| crystal | case | method | remark | result |
|---|---|---|---|---|
| hydroxylated monoclinic HfO2(001), with 7.6 bridging OH per nm² | surface O atom (bonded to 2 Hf, and to Hf of the adsorbate; 0.1 Å below the adsorbate-free surface's top heavy atom; O-Hf 2.13 to 2.15 Å, O-adsorbate Hf 2.00 Å) beside the adsorbed product of the step O-H* + O-Hf(NMe2)3* → (O)2Hf(NMe2)2* + HNMe2 (earlier: Hf(NMe2)4 binds at O-H and loses NMe2 as HNMe2), coverage 0.95 per nm² | r²SCAN ΔSCF on r²SCAN+rVV10 geometries | its lab check passed, but had no case like this; the product may have lower forms | binding energy E_b of the oxygen 1s level with respect to the vacuum level of the surface without adsorbates (calibrated to one measured line) 535.86 eV; O 1s CLS relative to the substrate component 0.55 eV; initial-state contribution to the O 1s core-level shift relative to the substrate peak 0.42 eV; final-state (screening) contribution to the O 1s binding energy shift from the substrate line 0.13 eV |
| α-cristobalite SiO2 (101) with silanol number α_OH = 4.9 nm⁻² (single silanols) | O atom (in C9H17N2O3Zr; bonded to 2 O) of the adsorbed product of the step O-Zr(C5H5)(NMe2)2* + O3 → O-Zr(NMe2)2(C5H5O3)* (earlier: ZrCp(NMe2)3 binds at O-H and loses NMe2 as HNMe2), coverage 0.61 per nm² | r²SCAN ΔSCF on r²SCAN+rVV10 geometries | its lab check passed, but had no case like this; the product may have lower forms; less sure, as electrons probably drifted into a level that the hole pulls down | binding energy E_b of the oxygen 1s level with respect to the vacuum level of the surface without adsorbates (calibrated to one measured line) 540.10 eV; O 1s CLS relative to the substrate component 2.13 eV; final-state (screening) contribution to the O 1s binding energy shift from the substrate line -1.25 eV |
| hydroxylated α-Al2O3(0001) (15.3 bridging OH/nm²) | surface O atom (bonded to H and 2 Al, and to Al of the adsorbate; donating 2 H bonds to O; 0.1 Å above the adsorbate-free surface's top heavy atom) beside the adsorbed product of the step O-H* + AlH3(NEtMe2) → O-AlH2(NEtMe2)* + H2, coverage 0.73 per nm² | PBEsol ΔSCF on r²SCAN+rVV10 geometries | its lab check passed, but had no case like this; the product may have lower forms | binding energy E_b of the oxygen 1s level with respect to the vacuum level of the surface without adsorbates (calibrated to one measured line) 535.97 eV; O 1s CLS relative to the substrate component 1.63 eV |